At the r2SCAN level, a Ga atom (neighbours O at 1.89, 1.94, 1.94 and 1.97 Å; H at 1.65 Å; nearest metal Ga at 2.79 Å; 1.65 Å from the defect) at interstitial H (charge -1; as H on metal; nearest metals Ga at 1.7 Å, Ga at 1.8 Å, Ga at 2.6 Å, Ga at 2.9 Å and Ga at 3.2 Å) in amorphous Ga2O3 (remark: not checked against measurements; a learned potential made the glass; usually not the lowest form at this charge; without the cell's charged background, about 0.2 eV higher per unit of positive charge; with the core hole its sign may differ) shows a ΔE_B(Ga 1s, initial state) with respect to the pristine-film Ga average of -0.15 eV and an initial-state Ga 1s core-level binding energy shift relative to the same atom in the defect-free structure of -0.66 eV.